First-principles data

| compound | symmetry | case | method | remark | result |
|---|---|---|---|---|---|
| O-vacancy defect near the interface of an amorphous HfO2 film on amorphous In3GaZn2O8 | - | a-In3GaZn2O8 side, 2.8 Å from interface 2, local coordination 3 In + 1 Zn | r²SCAN | one site in one model; one charge is only metastable; the glass itself may hold the carrier; a lower structure may be missing; the same calculation in HSE06 missed its lab check | transition level above valence band of amorphous In3GaZn2O8 (+2/+1) 1.37 eV; transition level above valence band of amorphous In3GaZn2O8 (+2/0) 1.35 eV |
| polar orthorhombic ZrO2 (space group 29) with cation-site Ba at 3.12% and compensating O vacancies on 1.56% of the O sublattice | - | stress-free, single Zr31BaO63 special quasirandom structure, lowest-barrier path found without constraints for polarization reversal in 32 formula units | LDA | not checked against measurements | switching barrier 43.3 meV per formula unit |
| β-Si3N4 | P63/m, no. 176 | As-for-N substitution (As_N), 6h position of the nitrogen sublattice, defect charge +2, arsenic moved off the lattice site as in a vacancy-interstitial complex, 1×10^20 defects per cm³, scattering by free carriers ignored | PBEsol (partly with r2SCAN force constants) + T-matrix and Boltzmann transport | the same calculation in r2SCAN missed its lab check on dopants that give free carriers; this method makes the pure crystal's conductivity far too high | mean phonon-defect scattering rate from the mass change alone (2 THz) 1.1 ns⁻¹; mean phonon-defect scattering rate from the mass change alone (3 THz) 15 ns⁻¹; mean phonon-defect scattering rate from the mass change alone (4 THz) 130 ns⁻¹; mean phonon-defect scattering rate from the mass change alone (6 THz) 100 ns⁻¹; mean phonon-defect scattering rate from the mass change alone (8 THz) 71 ns⁻¹; mean phonon-defect scattering rate from the mass change alone (12 THz) 52 ns⁻¹ |
| Si dangling bond with two Si and one O back bonds near the interface of Si(001) with a HfO2/SiO2 stack | - | 0.5 Å into the Si from interface 4, the lower (001) face of Si against SiO2, total charge -1, reaction: Si-H + H in a bond of the channel → bare Si + H2 | r²SCAN | one path at one site in one model; the bonds that change differ from those named; the same calculation in HSE06 missed its lab check | forward barrier 1.41 eV |
| sublimation of solid MoOF4 to gaseous MoOF4 | - | P21/c chain phase, primitive cell of 8 formula units | rev-vdW-DF2 | this method missed its lab check on differences between like compounds; this functional's sublimation energies depend on the pseudopotentials | static sublimation energy (no vibrations) 60.0 kJ/mol; sublimation enthalpy at 298 K 55.2 kJ/mol |
| Ne–Br pair (neutral atoms, isolated) | - | ΔE = E_pair − ΣE_atom, lowest electronic state identified | scalar-relativistic r2SCAN | not checked against measurements | interaction energy (0.45 Å apart) 972.6 eV; interaction energy (0.5 Å apart) 724.5 eV; interaction energy (0.6 Å apart) 425.2 eV; interaction energy (0.7 Å apart) 252.4 eV; interaction energy (0.8 Å apart) 149.3 eV; interaction energy (0.9 Å apart) 90.12 eV |
| 5-cation-layer unsupported (011) slab of polar Pmn2_1 HfO2 | - | hkl for a 3.4 × 5.1 × 3.8 Å cell, 1 × (F⁻ added on the + face, O → F on the − face) per 43 Å² cell | one-shot HSE06 on r2SCAN+rVV10 orbitals and geometries | not checked against measurements; includes the effect of the field from its faces' net charge; it may have no barrier to the lower form; only metastable | excess energy per surface area (mean of both faces, relative to the crystal and free HF and H2O at 0 K) 0.731 J/m²; energy relative to the bulk monoclinic (P21/c) phase and free HF and H2O at 0 K 334.3 meV per cation |
| TaNiTe2 | Pmna, no. 53 | r2SCAN-optimized geometry, lattice parameters a > b > c | HSE06 | without dispersion, so weakly bound layers or chains may lie too far apart | mean Fermi velocity 4.20 ×10⁵ m/s |
| Ru | P63/mmc, no. 194 | Re_Ru at the prismatic ⟨a⟩ edge dislocation, 1/3⟨11-20⟩(1-100) slip system, line direction ξ = [0001], 1 defect per 8.5 Å of line length | r2SCAN on PBEsol geometries | this method missed its lab check in other metals | binding energy to the dislocation (positive if they attract) 0.18 eV |
| Si | - | O on a lattice site (O_Si), charge state -1, 1 unpaired electron, off-center O, resembling a vacancy-interstitial pair, phonon-carrier scattering neglected, defect concentration 1×10²⁰ cm⁻³ | r2SCAN + T-matrix and Boltzmann transport | this method missed its lab check on dopants that give free carriers; leaves out scattering by the defect's spin or reorientation | reduction of the lattice thermal conductivity at 300 K 61 %; added thermal resistivity at 300 K 9.7 m K/kW |
| Cu(111) (clean surface) | - | reaction [C4H9S]* + Hf(NMe2)4 → NMe2* + [C4H9S]Hf(NMe2)3 (Hf(NMe2)4 = tetrakis(dimethylamido)hafnium) at a full inhibitor layer of butanethiol (bound by BuSH → C4H9S* + ½ H2; 6.1 per nm²), slab cell with a surface area of 1.48 nm² | rev-vdW-DF2//r2SCAN+rVV10 | not checked against measurements; a surface atom is drawn up, over an unknown barrier; an inhibitor lifts off the surface, over an unknown barrier; includes a rearrangement of the surface; the top may be a constrained point on the way into the layer | transition-state energy (relative to the separated reactants) 2.49 eV |
| HF-adsorbed rutile TiO2(110) (surface density 5.2 HF nm⁻², no preadsorbed species) | - | A = 1.15 nm² per surface cell | HSE06//r2SCAN+rVV10 | a rebuilt layer, which a real surface needn't reach; sensitive to the slab's thickness | highest occupied level of the slab's upper half (relative to vacuum) -8.13 eV; lowest unoccupied level of the slab's upper half (relative to vacuum) -4.58 eV |